Calculated properties

Sb4S3Te3 [P2/m], sheet, thickness of 3 layers; vdW-DF-cx (remark: doubtful: the cells may differ in a second way, such as a distortion that only some of them made, so their differences needn't come from the stated change); CBM depth below vacuum 4.97 eV
HfTiAsP [P-3m1]; DFT-PBEsol; DOS within ~0.4 eV of E_F 0.321 states/eV per atom
Hf5ZrC6 [P-3m1]; DFT-PBEsol; DOS within ~0.4 eV of E_F 0.150 states/eV per atom
AlB2PAs2(100) surface [Imm2], 8.8 Å thick; HSE12s; CBM depth below vacuum 4.59 eV
MnTa2F12 [P-1], sheet, 1 layer thick; HSEsol; ionisation energy 9.02 eV
FePt6 [Immm]; EAM (force field); θ_D^el 254.7 K
VGa2Al8 [P-1], Tl substituting for Ga, 1 in 6; rev-vdW-DF2; DOS within ~0.4 eV of E_F 0.433 states/eV per atom
CdSnSCl2 [Cmcm]; DFT-r2SCAN (remark: doubtful); electron effective mass m* 0.76 m0
Sr2PtZn(010) surface [P21/m], 6.6 Å thick; DFT-PBEsol; E_surf 0.72 J/m²
La2NiZnO6(11-20) surface [R-3], 5.5 Å thick; DFT-PBEsol; ionisation energy 6.04 eV
La5Ga2Sn [I4/mcm], neutral Ga_Sn center, 32 atoms per supercell, pure elements as reference; WC (remark: doubtful: it includes the strain energy of another functional's geometry); energy of formation 0.99 eV
cubic TiAl3(111) surface, 6.8 Å thick; PET-OMat-S (machine-learned potential); E_surf 1.08 J/m²
Pt2PdB [Cmcm], (100) surface, 8.4 Å film; vdW-DF2 (remark: doubtful: the cell, or its vacuum, may be too small for this result); work function Φ 5.28 eV
Pd5Al2 [P-1], neutral Pd-on-Al antisite, 28-atom cell, Al-rich; MACE-MPA-0 (machine-learned potential); energy of formation 3.10 eV
D1a TiCu4(100) surface, 8.7 Å thick; OFR2; DOS within ~0.2 eV of E_F 0.635 states/eV per atom
Ca5Au4In [P4/mmm], Pd_Au center (site 2 of 2), 1 of 16 replaced; DFT-r2SCAN; substitution energy 0.35 eV
MgPb2SSe2(11-20) surface [P3m1], 8.2 Å thick; DFT-HSE06; E_surf 0.22 J/m²
ScSiSe3 [R-3], sheet, thickness of 2 layers; DFT (LDA); ionisation energy 6.34 eV
ZrCl [P-3m1], sheet, thickness of 3 layers; r2SCAN+D3(BJ); DOS within ~0.2 eV of E_F 0.541 states/eV per atom
Ti4Pt4GeSi3 [R3m], neutral Va_Si center (site 1 of 3), 36 atoms per supercell, pure elements as reference; DFT-r2SCAN; energy of formation 4.38 eV
Ge2Si(101) surface [I41/amd], H-terminated 11.6 Å slab; DFT-r2SCAN; distance between the slab's top and bottom atomic planes, not counting H 10.49 angstrom; d_min (non-H atoms only) 2.388 angstrom
Ti4CoIr3As4 [P-43m]; DFT-HSE06; crystallographic density D_x 9.621 g/cm3; nearest-neighbor distance averaged over all atoms 2.460 angstrom; lattice parameter along the a axis 5.794 angstrom; average distance between Ir and its 8 nearest neighbours 2.534 angstrom; average distance between Co and its 8 nearest neighbours 2.435 angstrom
Au4Ag3Al [P4/mmm], (110) surface, 8.4 Å film; optB88-vdW; DOS within ~0.2 eV of E_F 0.285 states/eV per atom
Ag4SiO4(001) surface [P42/n], 9.3 Å thick; DFT-PBEsol; CBM depth below vacuum 5.79 eV